DFT results

C (Fd-3m), Au on C's site, charge +1, spin 1, about C3v symmetry, nucleus: Au with 7 C at 1.90 to 2.52 Å, part of the defect and with the most spin by hybrid DFT (HSE06) (remark: transition-metal guests' couplings missed their lab check; the orbital term is left out, and may be large) → ¹⁹⁷Au Fermi contact term a_iso -66.4 MHz, dipolar part T of the ¹⁹⁷Au hyperfine coupling (A∥ = a_iso + 2T) -22.0 MHz